We ran HSE on a rock-salt BaO(110) slab (outermost layer a half layer of BaO, subsurface BaO, from the bulk band edges) and found that its ionisation energy is 3.78 eV. As measured, BaO (Fm-3m) has an ionisation energy of 5 eV (photoemission threshold).